Al substituting for La adjacent to a missing O atom (Al_{La}–v_{O}) in A-type lanthanum oxide (charge -1, spin 1/2, on the O site with 4 La at a mean 2.39 Å, about Cs symmetry, nucleus: La with 7 O at 2.36 to 2.77 Å, 4.01 Å from the atom with the most spin, mean of 2 alike) was studied in r²SCAN on HSE06 geometries (remark: hardly checked against measurements for such a metal; the orbital term is left out, and may be large; the isotropic part lacks core polarization), where its isotropic ¹³⁹La hyperfine coupling a equals 7.32 MHz and its axial ¹³⁹La hyperfine coupling b (A∥ = a + 2b) equals 0.24 MHz.
Within DD-PBE0 on HSE06 geometries, a Ga-on-As antisite adjacent to Si substituting for As (Ga_{As}–Si_{As}) in cubic gallium arsenide (charge 0, spin 1/2, about C1 symmetry, nucleus: As with 4 Ga at 2.45 to 2.47 Å, 4.04 Å from the atom with the most spin) (remark: sensitive to the k-mesh) is found to have a quadrupole coupling eQVzz/h of ⁷⁵As of 14.4 MHz and a net spin on the atom (in its Voronoi cell) of 0.057 electrons.
Within r²SCAN ΔSCF on r²SCAN+rVV10 geometries, a C atom (bonded to 3 H and N; one of 2 alike) of intact adsorbed SiH3(NMe2) on p(2×1)-O/Mo(110) (0.5 ML, threefold hollow) (surface coverage 0.89 nm⁻²) (remark: not checked against measurements; at best metastable, as a reacted form is lower; the hole is probably overscreened in this small cell) is found to have a core-level C 1s binding-energy shift (relative to C bonded to 3 H and N in gaseous SiH3(NMe2), after adding the adsorbate-free surface's work function) of -0.73 eV and a final-state (screening) part of the C 1s shift (relative to C bonded to 3 H and N in gaseous SiH3(NMe2), after adding the adsorbate-free surface's work function) of -1.60 eV.
Within r2SCAN meta-GGA, lattice diffusion of Cl in W (remark: this method missed its lab check) is found to have a migration barrier of the pair of substitutional Cl and a vacancy on W sites of 2.94 eV and a migration barrier of the Cl interstitial or interstitialcy of 0.11 eV.
interstitial H in amorphous In-Si oxide (In:Si = 14:1) (mean over samples) was studied in DD-PBE0 (remark: a learned potential made the glass; the activation energy is too high, to judge by measurements on In-Ga-Zn oxides), where its long-range migration barrier from the deepest site (charge +1) equals 1.29 eV.
(CH3)2NNH2 adsorbed on Ru(0001) precovered with 2.0 CH2CHCHCH2 per nm² (1.02 nm² cell) was studied in optB88-vdW//rev-vdW-DF2 (remark: the same calculation in rev-vdW-DF2 missed its lab check on clean surfaces), where its adsorption energy (negative if bound) equals -1.30 eV and its change in adsorption energy from the clean surface (positive if weaker) equals 0.50 eV.
The reaction Ti-O + NH3 → Ti-NH2 + H-O of one molecule with one Ti-O bond in SrTiO3 glass (mean of representative bonds, n = 3) was studied in r²SCAN+rVV10 (remark: barely checked against measurements; a learned potential made the glass; probably about 0.2 eV too low, to judge by coupled cluster on molecules; the search is unsure in glasses with a metal; at some sites the attacked bond doesn't fully break), where its transition-state energy (relative to the free gas and the empty glass) equals 1.85 eV.
an intermediate of the gas-phase ligand exchange Zr(CH3)2Cl2 + Al(CH3)3 → Zr(CH3)3Cl + Al(CH3)2Cl (singlet, with both the old and the new bonds) was studied in ωB97X-D3(BJ), where its Zr-Cl distance (bond that the reaction breaks) equals 2.61 Å, its Zr-Cl Mayer bond order (bond that the reaction breaks) equals 0.52, its Al-C distance (bond that the reaction breaks) equals 2.01 Å, its Al-C Mayer bond order (bond that the reaction breaks) equals 0.81, its Zr-C distance (bond that the reaction forms) equals 2.66 Å and its Zr-C Mayer bond order (bond that the reaction forms) equals 0.33.